Simulation summary

* amorphous InGaZnO4, O atom (bonded to 2 In, 1 Ga and 1 Zn; 3.03 Å from the defect) at interstitial H (charge -1; as a hydroxyl; nearest metals Ga at 2.2 Å, Zn at 2.3 Å, Ga at 2.7 Å, Ga at 2.7 Å and In at 3.0 Å): HSE06 on r2SCAN geometries (remark: such values missed their lab check; a learned potential made the glass; metals trap two of the electrons, and in HSE06 such forms are almost never as stable as charge +1) ¹⁷O QCC (C_Q) 1.90 MHz